Calculated properties

Compound; Symmetry; System; Method; Median mean free path of heat carriers [nm]; Median group velocity of heat-carrying phonons [km s⁻¹]; Thermal-conductivity-weighted median phonon lifetime [ps]
tetragonal magnesium mercury cadmium telluride MgHg2CdTe4; I-42m, #121; at 300 K; r2SCAN+rVV10; 11; 1.3; 10
Li4P2S6; P-3m1; at 300 K; r2SCAN meta-GGA; 11; 3.5; 2.9
rhombohedral InMg2O6Sb; R3, #146; at 600 K; r2SCAN meta-GGA; 32; 3.7; 7.4
orthorhombic silver indium tin sulfide AgInSnS4; Imma, #74; at 600 K; r2SCAN meta-GGA; 23; 2.1; 7.8
rhombohedral strontium molybdenum oxide Sr3MoO6; R-3, #148; at 600 K; r2SCAN meta-GGA; 29; 2.7; 9.4
trigonal yttrium copper sulfide YCu3S3; P-31m, #162; at 300 K; r2SCAN meta-GGA; 19; 2.5; 7.5
Sr2MnTaO6; P21/c; at 600 K; r2SCAN+U; 4.6; 2.7; 1.7
CaMnSbO6; P-31c; at 600 K; r2SCAN+U; 12; 2.9; 3.5